Within LAK on r2SCAN geometries, InAs (F-43m) at 6.25% Te occupancy of the As site (1.1×10²¹ Te atoms per cm³) (ordered neutral dopants, r2SCAN+rVV10 lattice parameters of the pristine host, spin-orbit coupling neglected) (remark: not checked against measurements) is found to have a free electrons per dopant of 1.
Si₃Ge (P-4m2) doped with bismuth to 2.5×10²⁰ cm⁻³ (2.08% of the germanium sites) (long-range-ordered alloy, regularly spaced neutral dopants, constrained to the pristine r2SCAN cell, no SO coupling) was studied in TASK on r2SCAN geometries (remark: not checked against measurements), where its free electrons per dopant equals 1.
Within LAK on r2SCAN geometries, GaN:Ge (P6_3mc, N_Ge = 9.2×10²⁰ cm⁻³, substitutional on 2.08% of the Ga sublattice) (periodically repeated neutral dopants, lattice constants fixed at the undoped r2SCAN values, no SOC) (remark: not checked against measurements) is found to have a free electrons per dopant of 1.
Within LAK on r2SCAN geometries, InP (F-43m) at 6.25% Si occupancy of the In site (1.2×10²¹ Si atoms per cm³) (ordered neutral dopants, r2SCAN+rVV10 lattice parameters of the pristine host, spin-orbit coupling neglected) (remark: not checked against measurements) is found to have a free electrons per dopant of 1.